DFT results

single H substituting for one O in amorphous In–Nb oxide of composition In:Nb = 5:1
functional: HSE06 (relaxed in HSE06)
remark: a learned potential made the glass; not checked against measurements
SD over sites of the vacancy-filling reaction energy per H atom, H2 gas as source, charge 0 before and +1 after filling, EF = E_CBM: 0.38 eV
SD over sites of the vacancy-filling reaction energy per H atom, H2 gas as source, charge +2 before and +1 after filling, EF = E_CBM: 0.25 eV

monoclinic HfO2 (space group P21/c), Nb on Hf's site next to interstitial H, net spin 0 μB at charge +2 and 1 μB at charge +1, in a metastable form at charge +1
functional: HISS
remark: the pair isn't bound at some charges; such values missed their lab check
0 K emission peak width (FWHM) for capture of a CBM electron by the +2 charge state: 0.61 eV

ligand-transfer intermediate in the gas-phase reaction CuI + Al(C2H5)3 → Cu(C2H5) + Al(C2H5)2I, 2S+1 = 1, both reactant-side and product-side bonds present
functional: r2SCAN-D4//ωB97X-D3(BJ)
remark: not checked against measurements
relative enthalpy at 298 K (vs. separated reactants): -162.7 kJ/mol

wurtzite CdSe (P63mc) with Cl on 6.25% of the Se sites (1.1×10²¹ cm⁻³), periodic array of neutral dopants, at the undoped r2SCAN+rVV10 lattice, site symmetry 3m
functional: DFT (r2SCAN)
remark: not checked against measurements
mean bond distance between the chlorine atom and its first neighbours: 2.763 Å
length of the shortest bond to chlorine: 2.761 Å
longest first-neighbour distance around the chlorine atom: 2.770 Å
off-centre displacement of chlorine: 0.03 Å
average nearest-neighbor distance of the replaced atom in the undoped crystal: 2.642 Å

clean Ru(0001) slab, etch step CHF3(g) → CHF2 (on 2 Ru) + F (on 1 Ru) (CHF3 breaking its C-F bond), 1.01 nm² surface cell
functional: r2SCAN+rVV10
remark: not checked against measurements
E_ads of the reactant prior to reaction (more negative = stronger binding): -0.28 eV
reaction energy with the separated reactants as the zero of energy: -0.80 eV

h-BN (space group P63/mmc), C on N's site next to O on N's site, at the measured lattice, charge +1, spin 1/2, about Cs symmetry, nucleus: B with 2 N at 1.43 Å and 1 C at 1.52 Å, 1.52 Å from the atom with the most spin
functional: r2SCAN on HSE06 geometries
remark: in a test radical the isotropic part was over 25% off the all-electron value
isotropic ¹¹B hyperfine coupling constant: -20.6 MHz
dipolar hyperfine coupling T of ¹¹B (A∥ = a_iso + 2T): -1.46 MHz

α-cristobalite SiO2(101) slab bearing 4.9 single silanols (≡Si-OH) per square nanometer of surface, band of the O-H stretch of weakly hydrogen-bonded OH bonded to Ga and Si (one mode per cell) at the reacting site before the step Ga-O-H* + HfCl4 → Ga-O-HfCl3* + HCl (earlier: GaMe3 binds at O-H and loses Me as CH4, then H2O replaces the grafted group's Me with OH, releasing CH4 (twice)), cell area 1.6 nm²
functional: DFT (PBEsol)
remark: not checked against measurements; another conformer than in r2SCAN+rVV10; rough, from few k-points
in-plane infrared intensity Ix + Iy per cell: 690 km/mol

intermediate of the gas-phase ligand exchange Ni(acac)2 + SiH3N(CH3)2 → Ni(N(CH3)2)(acac) + SiH3OC(CH3)(CHC(CH3)(O)), triplet, with both the old and the new bonds; acac: acetylacetonate
functional: ωB97X-D3(BJ)
remark: a ground state's spin is unsure
entropy with respect to the infinitely separated reactants (298 K, 1 bar): -216.5 J/(mol K)

atomic P on the Si-terminated ZrSi2(021) surface, axes c < a < b, 1.6 P atoms/nm², most stable site
functional: rev-vdW-DF2
greatest distance moved by a host atom: 0.09 Å
host deformation energy: 0.05 eV

zirconium nitride (ZrN) (space group Fm-3m, #225), randomly distributed substitutional F on N sites, 24% of N sites, equivalent to 12.0 per 100 total lattice sites
functional: DFT (PBEsol)
remark: many defects may have changed form on relaxing
typical F–F nearest-neighbor distance: 2.32 Å
typical nearest-neighbor distance from F to N: 2.84 Å
typical nearest-neighbor distance from F to Zr: 2.17 Å
typical N–N nearest-neighbor distance: 3.19 Å
typical nearest-neighbor distance from N to Zr: 2.18 Å
typical Zr–Zr nearest-neighbor distance: 3.04 Å

gaseous Co(tmeda)(C3H9SSi)2 (C3H9SSi has SMILES C[Si](C)(C)[S-]), from the crystal with space group C2/c, 6 formula units per primitive cell
functional: rev-vdW-DF2
molecular dipole moment: 6.84 D
mean bond length ⟨d(Co–S)⟩: 2.203 Å
mean bond length ⟨d(Co–N)⟩: 2.140 Å

cyclo[CH(SiCl3)CHCHCHCH]* decomposition to (Cp)* and SiCl3* over Si-terminated HfSi(210) (indexed with b < c < a)
functional: RPBE//rev-vdW-DF2
remark: the reactant is unbound in this method, so this means little
reaction barrier measured from the adsorbed reactant: 0.63 eV

clean InAs(001) β2(2×4), reaction AsH3(g) → AsH2* + H* (dissociative adsorption; AsH2 goes to the In atom and H to the As atom) at a threefold atom at the trench's edge and the dimer atom that it bears (bare In and bare As), 2.96 nm² surface cell
functional: transition-state theory on HSE06-D3(BJ)//r2SCAN+rVV10
remark: r2SCAN+rVV10 missed its lab check on barriers
log₁₀ of the rate of crossing the barrier from the gas, per free site, in s⁻¹, at p = 1 Torr and T = 400 °C: -0.2
log₁₀ of the rate of crossing the barrier from the gas, per free site, in s⁻¹, at p = 1 Torr and T = 550 °C: 0.4
log₁₀ of the rate of crossing the barrier from the gas, per free site, in s⁻¹, at p = 1 Torr and T = 700 °C: 0.8
log k (base 10, s⁻¹) referenced to the adsorbed state, T = 400 °C: 4.5
log k (base 10, s⁻¹) referenced to the adsorbed state, T = 550 °C: 5.9
log k (base 10, s⁻¹) referenced to the adsorbed state, T = 700 °C: 6.8

sapphire (Al2O3), Hf-vacancy pair (Hf_Al–V_Al), charge -3, spin 1/2, about C1 symmetry, nucleus: Hf with 6 O at 1.91 to 2.26 Å, part of the defect and with the most spin
functional: PBEsol on HSE06 geometries
remark: hardly checked against measurements for such a metal; the orbital term is left out, and may be large; the isotropic part lacks core polarization
isotropic hyperfine coupling constant of ¹⁷⁷Hf: -53.8 MHz
axial part (A∥ − A_iso)/2 of the ¹⁷⁷Hf hyperfine tensor: -19.3 MHz

reaction [CH3][N]1[SiH]2[N]([CH3])[C]12[CH3]* → cyclo[C(CH3)N(CH3)SiHN(CH3)]* on Ni/Si-terminated NiSi(010) (axes b < a < c)
functional: optB88-vdW//rev-vdW-DF2
remark: not checked against measurements; a pose with a barely broken bond is lower
reaction energy for separately adsorbed reactants and products: -0.09 eV

surface decomposition of Al(CH2CHCH2)Cl* to Al(CH2CHCH2)* + Cl* on the Al termination of Ni2Al3(10-11)
functional: r2SCAN+rVV10//rev-vdW-DF2
remark: the same calculation in rev-vdW-DF2 missed its lab check
reaction barrier measured from the adsorbed reactant: 0.21 eV

bare tungsten (110) substrate, band of the Si-C stretch of CH3 bonded to Si (one mode per cell) at the reacting site after the step SiMe3(NMe2) → SiMe3* + NMe2*, cell area 1.1 nm²
functional: rev-vdW-DF2
remark: such values missed their lab check in r2SCAN+rVV10; the product may have lower forms
ω_harm: 636 cm⁻¹

amorphous GaZnO_x (Ga/Zn = 1/1), Ga atom (bonded to 4 O; 3.48 Å from the defect) at an O vacancy holding one H (charge -1; as H on metal; the missing O was bonded to 2 Ga and 1 Zn; nearest metals Ga at 1.4 Å, Ga at 2.0 Å, Zn at 2.0 Å, Ga at 3.3 Å and Ga at 3.5 Å)
functional: DFT (r2SCAN)
remark: not checked against measurements; a learned potential made the glass; metals trap two of the electrons; includes a lasting rearrangement of the glass; without the cell's charged background, about 0.2 eV higher per unit of positive charge; with the core hole its sign may differ
initial-state ΔBE(Ga 1s) vs. the Ga mean in the defect-free film: 0.60 eV
initial-state chemical shift of the Ga 1s XPS binding energy from the same atom's defect-free value: -0.03 eV

amorphous GaZnO_x (Ga/Zn = 2/1), Ga atom (bonded to 3 O and 1 H; to 4 O without the defect; 1.73 Å from the defect) at an O vacancy holding two H (charge 0; as two H on metals; the missing O was bonded to 3 Ga; nearest metals Ga at 1.8 Å, Ga at 2.1 Å, Ga at 2.2 Å, Zn at 3.4 Å and Ga at 3.5 Å)
functional: DFT (r2SCAN)
remark: not checked against measurements; a learned potential made the glass; with the core hole its sign may differ
initial-state ΔBE(Ga 1s) vs. the Ga mean in the defect-free film: 0.66 eV
initial-state chemical shift of the Ga 1s XPS binding energy from the same atom's defect-free value: 0.35 eV

bare (101) surface of anatase TiO2, C atom (bonded to 3 H and N; one of 6 alike) of intact adsorbed SiH(NMe2)3, coverage = 0.86/nm2
functional: PBEsol ΔSCF on r2SCAN+rVV10 geometries
remark: not checked against measurements; at best metastable, as a reacted form is lower
EB(C 1s) − EB(C 1s, C bonded to 3 H and N in gas-phase SiH(NMe2)3): -0.33 eV

SiBCN glass (H atomic fraction 8%, model stoichiometry Si28B24N54C8H10), reaction B-N + CH3OH → B-OCH3 + H-N of one molecule with one B-N bond, at a 1.44 Å bond chosen as representative, where the B under attack is bound to 2 N and 1 C and the departing N to 2 B and 1 Si, that N having back bonds at 117° and 121° to the bond
functional: PBE0-D3(BJ) on r2SCAN+rVV10 geometries
remark: barely checked against measurements; the glass is a bond-switching model; this glass's gap and easiest reactions may be those of defects; probably about 0.2 eV too low, to judge by coupled cluster on molecules; the attacked bond doesn't fully break; counted from a lower form of the glass
ΔE‡ (relative to the separated gas molecule and glass): 1.15 eV

a free-standing (010) film of 6 cation layers cut from polar orthorhombic (Pca21) ZrO2, polar axis c, bare
functional: LDA on r2SCAN+rVV10 geometries
remark: not checked against measurements; it may have no barrier to the lower form; only metastable
surface energy per unit area (mean of both faces): 1.9 J m-2
excess energy over the monoclinic bulk crystal (space group P21/c): 578.2 meV per cation
absolute value of the vacuum-level discontinuity across the film: 0.00 eV

amorphous InZnO_x (In/Zn = 5/1), O atom (bonded to 3 In and 1 Zn at 1.92 to 2.22 Å), non-defective cell, melt-quench realization 4
functional: r2SCAN with semicore states
remark: such values missed their lab check; a learned potential made the glass
¹⁷O quadrupole coupling C_Q (eQV_zz/h): -2.02 MHz

amorphous oxide with a metal composition of In:Ga:Zn = 3:2:1, In atom (bonded to 6 O at 2.07 to 2.33 Å), non-defective cell, melt-quench realization 6
functional: r2SCAN with semicore states
remark: such values missed their lab check, which had only other elements; a learned potential made the glass
¹¹⁵In quadrupole coupling C_Q (eQV_zz/h): 197 MHz